First-principles data

Task: estimate the r²SCAN result for the (100) face of delta-NiIn (Pm-3m) (top layer half a plane of In, then Ni).
Answer: surface energy 1.56 J/m²

Q: What does r2SCAN with HSE06 band edges give for interstitial Tb in TbTaO4 (C2/c) (in the growth that favours it most) (remark: further charges may be stable)?
A: The formation energy with Fermi level in mid gap is 2.54 eV.

Task: estimate the HSE06 result for the complex formed by a N dopant on an O site and a Ga dopant on a Zr site in monoclinic ZrO2 (P21/c) (remark: Ga_Zr–N_O(+6) may not be converged; shallow levels aren't counted).
Answer: highest stable charge 6 e

Q: What does r²SCAN give for the (10-1) face of AgV3O8 (P21/m) (top layer half a plane of Ag, then O)?
A: The surface energy is 0.47 J/m².

Task: estimate the HSE06 result for the (001) surface of Sr3Ga4O9 (P-1) (ending in GaO over O, from the bulk band edges).
Answer: ionization potential 7.00 eV

Q: What does r2SCAN+U+rVV10 give for LiNiCl4 (P-1)?
A: The nearest neighbours (Ni–Cl) is 2.23 Å and the nearest neighbours (Li–Cl) is 2.45 Å.

Q: What does r²SCAN give for K on Sn's site next to a vacancy of O in α-SnO (P4/nmm)?
A: The lowest energy found relative to the nearest pair (charge +1, 4.24 Å apart) is 0.38 eV and the lowest energy found relative to the nearest pair (charge +1, 4.41 Å apart) is 0.01 eV.

Task: estimate the r2SCAN with HSE06 band edges result for a Mg vacancy defect in collinsite (Ca2Mg(PO4)2·2H2O) (in the growth that favours it most) (remark: further charges may be stable).
Answer: formation energy with Fermi level in mid gap -0.32 eV

Task: estimate the r2SCAN with HSE06 band edges result for a Dy dopant on a Ca site in Ca2V2O7 (C2/m) (remark: further charges may be stable; 4f levels left out).
Answer: transition level above valence band (+1/0) 3.72 eV and transition level below conduction band (+1/0) 1.05 eV

Task: estimate the HSE06 result for the (110) surface of ZnMn2O4 (I41/amd) (ending in half a plane of Zn over 2 O, from the bulk band edges).
Answer: ionization potential 5.76 eV

Q: What does r2SCAN+U give for the (100) face of MnCr2O4 (Fd-3m) (top layer half a plane of Mn, then 2 O, from the bulk band edges)?
A: The ionization potential is 4.93 eV.

Task: estimate the r²SCAN result for the (110) face of Y5Zn4Al (P4/mmm) (top layer Y5Zn4Al, then Y5Zn4Al).
Answer: work function 3.63 eV

Q: What does r2SCAN with HSE06 band edges give for a Ni dopant on a C site in 4H-SiC (site 2a at 0 0 0.19, in the growth that favours it most)?
A: The formation energy with Fermi level in mid gap is 5.07 eV.

Q: What does r²SCAN give for the (01-1) face of CuAuF5 (P-1) (top layer F, then F and CuAuF)?
A: The surface energy is 0.30 J/m².

Task: estimate the HSE06 result for Dy on In's site in InAl7N8 (Cm).
Answer: emission width at 300 K (electron capture at charge +1) 0.58 eV

Task: estimate the r2SCAN with HSE06 band edges result for a Sc vacancy defect in zircon-type ScAsO4 (remark: further charges may be stable).
Answer: unpaired electrons (charge +1) 0.00, unpaired electrons (charge -1) 0.00, unpaired electrons (charge -2) 1 and unpaired electrons (charge -3) 0.00